Simulation summary

Q: What does DFT (LDA) give for SnSiGe2 in P3m1 (+2% biaxial strain in the (0001) plane)?
A: The strain normal to the (0001) plane is -0.704 %.